First-principles data

We ran r²SCAN on crystalline silicon (Fd-3m) with 3.9×10²⁰ cm⁻³ of titanium impurities occupying 0.781% of the lattice sites (host at its undoped r2SCAN lattice constants, with an ordered array of neutral impurities) and found that its mean linear eigenstrain of the cell is 0.124 % and its dopant-induced linear strain normalized to dopant density is 3.20 Å^3. When the P6₃mc phase of GaN with 1.39% of its gallium atoms replaced by scandium (6.1×10²⁰ cm⁻³) (host at its undoped r2SCAN lattice constants, with an ordered array of neutral impurities) is calculated with r²SCAN (remark: not checked against measurements), the mean linear eigenstrain of the cell is 0.116 %, the Δc/c upon cell relaxation is 0.064 %, the basal-plane strain upon cell relaxation is 0.142 %, the dopant-induced linear strain normalized to dopant density is 1.90 Å^3 and the theoretical band gap change due to dopant-induced lattice strain alone is -0.021 eV.